DFT results

Within r²SCAN+D3(BJ), V2MoTe6 (space group C2/m) (-0.75% uniaxial deformation along [010]) is found to have a lattice parameter a of 17.19 Å, a b of 3.524 Å, a lattice parameter c of 8.001 Å, a theoretical density of 7.132 g/cm^3, an average nearest-neighbor distance of 2.621 Å and a shortest Te–neighbor distance in the first coordination shell of 2.542 Å.

Within DFT-PBEsol, InAl3As2Sb2 (space group R3m) ((0001) biaxial strain, ε = +1.5%) is found to have a lowest zone-center optical phonon frequency (negative if imaginary) of 39.11 cm⁻¹.

Ti6Al2InN3 (space group C2/m) was studied in DFT (r2SCAN), where its theoretical density equals 5.086 g/cm^3, its average nearest-neighbor distance equals 2.278 Å, its lattice parameter a equals 5.195 Å, its b equals 8.999 Å, its lattice parameter c equals 7.168 Å and its β (conventional cell) equals 104.0 degrees.

BaPdO3 (space group Pm-3m) was studied in hybrid DFT (HSE06), where its calculated band gap equals 0.0 eV.

Within rVV10, PdSe2 (space group P21/c) (+1% biaxial strain in the (001) plane) is found to have a total energy per atom referenced to zero strain of 0.895 meV atom⁻¹ and a direction-averaged in-plane stress σ_ip (positive for tension) of 0.638 GPa.

Hf3NbN4 (space group P-6m2) was studied in DFT (LDA), where its volume per atom equals 11 A^3/atom.

SnTa2O6 (space group C2/c) was studied in optB88-vdW (remark: doubtful: it includes the strain energy of another functional's geometry), where its ΔE_f equals -2.8 eV/atom.

InGa2AlSb4 (space group C2/m) was studied in DFT-PBEsol, where its lowest zone-center optical phonon frequency (negative if imaginary) equals 46.49 cm⁻¹.

Within DFT (r2SCAN), Pd3Au (space group I4/mmm) (-0.75% biaxial strain in the (100) plane) is found to have a lowest zone-center optical phonon frequency (negative if imaginary) of 122.4 cm⁻¹.

Within hybrid DFT (HSE06), ScBiO4 (space group Cmmm) is found to have a calculated band gap of 1.7 eV.

CsKIn2O2 (space group Cm) ([001], [010] shear strain component = +3.6%) was studied in optB88-vdW, where its total energy per atom referenced to zero strain equals 1.879 meV atom⁻¹ and its tangential stress equals 0.629 GPa.

SrSbO3 (space group R-3) was studied in hybrid DFT (HSE06), where its ΔE_f equals -2.0 eV/atom.

ZrRhPdPt (space group Pmmm) was studied in DFT-PBEsol, where its polycrystalline transverse sound velocity equals 2.876 km s⁻¹ and its Debye temperature from elastic constants equals 383.6 K.

Sr4Au4Bi3Sb (space group P-43m) was studied in DFT-PBEsol, where its ΔE_f equals -0.7 eV/atom.

AlAsO4 (space group Cmcm) (on the lattice of AlPO4) was studied in DD-r²SCANH, where its calculated minimum vertical band gap equals 7.386 eV.

Al4PAs2Sb (space group I-4) (using the Ga4PAs2Sb cell parameters) was studied in hybrid DFT (HSE06), where its calculated band gap equals 1.7 eV.

TaNb2N3 (space group Amm2) was studied in vdW-DF2, where its density of states within about 0.2 eV of the Fermi energy equals 0.074 states/eV per atom.

WMoSiGe3 (space group Cm) (+0.5% uniaxial strain along [100]) was studied in MACE-MPA-0 (machine-learned potential) (remark: without LO-TO splitting), where its maximum zone-center phonon frequency (no LO-TO splitting) equals 308 cm⁻¹.

Within PET-OMAD-S (machine-learned potential), CaMgSi (calcium magnesium silicide) (space group P4/nmm) is found to have an incompressibility of 49 GPa.

ZnSe (zinc monoselenide) (space group Cmc2_1) was studied in M08-SO, where its calculated band gap equals 4.0 eV. In experiments on ZnSe (F-43m), the band gap is 2.67 eV (300 K, direct).

Within DFT (r2SCAN), HfTiO4 (hafnium titanate) (space group P2/c) is found to have a theoretical density of 6.357 g/cm^3, an average nearest-neighbor distance of 1.951 Å, a lattice parameter a of 5.474 Å, a b of 5.486 Å, a lattice parameter c of 5.733 Å and a β (conventional cell) of 118.2 degrees. In experiments on HfTiO4 (Pbcn), the density is 7.21 g/cm³.

ScMo2Si2 (space group P4/mbm) was studied in DFT-PBEsol, where its calculated band gap equals 0.0 eV.

Within r²SCAN+D3(BJ)-ATM+SOC, AgAuCl4 (space group C2/c) (-2% biaxial strain in the (001) plane) is found to have a calculated minimum vertical band gap of 0.806 eV.

MnTlSn (space group I4mm) was studied in r²SCAN+SOC, where its magnetic moment per atom equals 1.3 μB/atom.